First-principles data

| formula | method | valence-band offset (TlAsS2 minus NbFeSb) [eV] | conduction-band offset (TlAsS2 minus NbFeSb) [eV] |
|---|---|---|---|
| P21/c TlAsS2(001)/F-43m NbFeSb(100) | r2SCAN+rVV10 with HSE06 band edges | -0.180 | 0.720 |